DFT results

Crystal, System, Method, Remark, Result
InGaZnO₄ in the amorphous phase, "O atom (bonded to 3 In and 1 Zn; to 3 In without the defect; 3.97 Å from the defect) at interstitial H (charge +1; as a hydroxyl; nearest metals Ga at 2.4 Å, Zn at 2.4 Å, Zn at 2.5 Å, Zn at 2.8 Å and Ga at 2.9 Å)", r2SCAN meta-GGA, such values missed their lab check; a learned potential made the glass, quadrupole coupling C_Q of ¹⁷O 3.18 MHz; field-gradient asymmetry η 0.43
amorphous indium gallium zinc oxide with an atomic ratio of In:Ga:Zn = 1:3:2, "O atom (bonded to 1 In and 2 Ga at 1.86 to 2.13 Å), undefected host, quenched structure no. 3", r2SCAN meta-GGA, such values missed their lab check; a learned potential made the glass, quadrupole coupling C_Q of ¹⁷O 3.54 MHz; field-gradient asymmetry η 0.20
amorphous In-Zn mixed oxide with a molar In-to-Zn ratio of 1:2, "O atom (bonded to 1 In and 3 Zn; 2.77 Å from the defect) at an O vacancy holding one H (charge +1; as H on metal; the missing O was bonded to 2 In and 2 Zn; nearest metals Zn at 2.0 Å, Zn at 2.1 Å, In at 2.1 Å, In at 2.4 Å and Zn at 3.4 Å)", HSE06 on r2SCAN geometries, such values missed their lab check; a learned potential made the glass, quadrupole coupling C_Q of ¹⁷O -2.18 MHz
amorphous Ga-Zn mixed oxide with a molar Ga-to-Zn ratio of 2:1, "O atom (bonded to 3 Ga; 2.75 Å from the defect) at an O vacancy holding two H (charge 0; as two H on metals; the missing O was bonded to 3 Ga; nearest metals Ga at 1.6 Å, Ga at 2.2 Å, Ga at 3.1 Å, Zn at 3.2 Å and Ga at 3.3 Å)", LAK on r2SCAN geometries, such values missed their lab check; a learned potential made the glass, quadrupole coupling C_Q of ¹⁷O 5.24 MHz
amorphous indium gallium zinc oxide with an atomic ratio of In:Ga:Zn = 5:1:6, "O atom (bonded to 4 Zn; 3.18 Å from the defect) at an O vacancy (charge 0; the missing O was bonded to 2 In and 2 Zn; nearest metals Zn at 1.7 Å, In at 1.8 Å, In at 2.0 Å, Zn at 2.4 Å and Zn at 3.1 Å)", r2SCAN meta-GGA, such values missed their lab check; a learned potential made the glass, quadrupole coupling C_Q of ¹⁷O -2.09 MHz; field-gradient asymmetry η 0.17
amorphous In-Ga-Zn oxide (In:Ga:Zn = 10:1:1), "O atom (bonded to 2 In and 1 Ga at 1.92 to 2.11 Å), defect-free, quenched sample 2", LAK on r2SCAN geometries, such values missed their lab check; a learned potential made the glass, quadrupole coupling C_Q of ¹⁷O 3.06 MHz
amorphous indium gallium zinc oxide with an atomic ratio of In:Ga:Zn = 2:1:1, "O atom (of a hydroxyl; neighbours In at 2.22 Å (which has 5 O), In at 2.30 Å (6 O), In at 2.45 Å (6 O); H at 0.986 Å; 0.99 Å from the defect) at interstitial H (charge +1; as a hydroxyl; nearest metals In at 2.6 Å, Ga at 2.6 Å, In at 2.6 Å, Ga at 2.6 Å and In at 2.9 Å)", HSE06 on r2SCAN geometries, "such values missed their lab check; a learned potential made the glass; includes a lasting rearrangement of the glass; the sign means little, as η is near 1", quadrupole coupling C_Q of ¹⁷O 5.19 MHz; field-gradient asymmetry η 0.88
amorphous In-Ga-Zn oxide (In:Ga:Zn = 3:1:1), "O atom (bonded to 2 In, 1 Ga and 1 Zn at 1.89 to 2.39 Å), defect-free, quenched sample 1", HSE06 on r2SCAN geometries, such values missed their lab check; a learned potential made the glass, quadrupole coupling C_Q of ¹⁷O -3.56 MHz
amorphous In-Ga-Zn oxide (In:Ga:Zn = 1:3:6), "O atom (bonded to 1 In, 1 Ga and 2 Zn; 3.22 Å from the defect) at an O vacancy holding two H (charge +2; as one H on metal and a hydroxyl; the missing O was bonded to 1 Ga and 3 Zn; nearest metals Ga at 1.8 Å, Zn at 2.1 Å, Zn at 2.3 Å, Zn at 2.8 Å and Zn at 3.3 Å)", HSE06 on r2SCAN geometries, such values missed their lab check; a learned potential made the glass; the structure isn't a minimum in HSE06, quadrupole coupling C_Q of ¹⁷O -3.19 MHz
amorphous indium gallium zinc oxide with an atomic ratio of In:Ga:Zn = 3:1:2, "O atom (bonded to 3 In and 1 Zn at 2.13 to 2.22 Å), undefected host, quenched structure no. 7", r2SCAN with semicore states, such values missed their lab check; a learned potential made the glass, quadrupole coupling C_Q of ¹⁷O 4.17 MHz
Ga₂O₃ in the amorphous phase, "O atom (bonded to 3 Ga; 2.91 Å from the defect) at an O vacancy holding one H (charge -1; as H on metal; the missing O was bonded to 3 Ga; nearest metals Ga at 1.7 Å, Ga at 1.9 Å, Ga at 2.3 Å, Ga at 3.4 Å and Ga at 3.6 Å)", LAK on r2SCAN geometries, "such values missed their lab check; a learned potential made the glass; metals trap two of the electrons, and in HSE06 such forms are almost never as stable as charge +1", quadrupole coupling C_Q of ¹⁷O 5.25 MHz
amorphous indium gallium zinc oxide with an atomic ratio of In:Ga:Zn = 4:1:1, "O atom (bonded to 4 In at 2.06 to 2.47 Å), undefected host, quenched structure no. 1", HSE06 on r2SCAN geometries, such values missed their lab check; a learned potential made the glass, quadrupole coupling C_Q of ¹⁷O 3.79 MHz